DFT results

InGa$_3$PAs$_3$ (P3m1), phosphorus-site selenium, 1/4 substitution
functional: GAM
remark: doubtful
substitution energy: -0.10 eV

Ba$_7$Bi$_3$O$_2$ (I4/mmm), bismuth-site tungsten (9-fold site), 1/6 substitution
functional: DFT-PBEsol
density of states within about 0.4 eV of the Fermi energy: 0.445 states/eV per atom

V3Rh5 (Amm2)
functional: DFT-r2SCAN
remark: doubtful: a missing or small moment may come from starting with too little spin, or none
density of states within about 0.4 eV of the Fermi energy: 0.968 states/eV per atom

In$_2$S$_3$, sulfur-site bromine (site 3 of 3) in a sheet, 1/12 substitution
functional: DFT-HSE06
computed largest eigenvalue gap in the neighborhood of the Fermi level: 2.442 eV
computed gap between the highest occupied and lowest unoccupied levels: 0.000 eV